a-Al2O3 between two W(110) contacts (6.2 extra O/nm²), W atom (bonded to 14 W at 2.71 to 3.20 Å; 4.4 Å into the electrode from the electrode's outer plane) in a stack by LAK ΔSCF on r2SCAN geometries (remark: atoms' shifts narrowly missed their lab check; one small model of the interface; the stack has a lower, rebuilt form) => core-level W 4f7/2 binding energy (from the Fermi level, calibrated to one measured line) 31.20 eV, core-level W 4f binding-energy shift (relative to the mean line inside the electrode) 0.01 eV
Si-doped, O-deficient polar orthorhombic Pca2_1 ZrO2 with Si on 6.25% of cation sites and uncompensated vacancies on 1.56% of O sites, no applied stress, one quasirandom Zr30Si2O63 supercell, single-domain homogeneous reversal, Pbcm-mediated, O crossing from one side of the cation planes to the other by r²SCAN (remark: the same calculation in r2SCAN+rVV10 missed its lab check; real films switch at far lower fields) => intrinsic coercive field from the path's steepest slope (forward) 31.7 MV/cm, intrinsic coercive field from the path's steepest slope (backward) 18.3 MV/cm
bond cleavage in Mo(NH3)Br3* yielding Mo(NH2)Br3* and H* on the Mo/N-terminated (001) facet of β-phase Mo2N by harmonic transition-state theory on r2SCAN+rVV10//rev-vdW-DF2 (remark: the same calculation in rev-vdW-DF2 missed its lab check on barriers; may include the slab's own magnetism; the barrier may be far too high, as the path may not begin at the reactant's lowest pose) => log10 of the forward rate constant in s⁻¹ (200 °C) 7.4, log10 of the forward rate constant in s⁻¹ (300 °C) 8.2, log10 of the forward rate constant in s⁻¹ (400 °C) 8.9, log10 of the backward rate constant in s⁻¹ (300 °C, per site at unit coverages) -2.4
Ir(EtCp) adsorbed on Ir(211) by optB88-vdW//rev-vdW-DF2 (remark: the same calculation in rev-vdW-DF2 missed its lab check) => formation energy (against Ir(s), CH4(g) and H2(g)) 4.61 eV